Crystal	System	Functional	Remark	(+1/0) charge transition level above the a-HfO2 VBM [eV]
an O vacancy with added Cl near the interface of amorphous HfO2 on amorphous SiO2	2.7 Å into the amorphous HfO2 from interface 1	HSE06	one site in one model; this method missed its lab check	4.49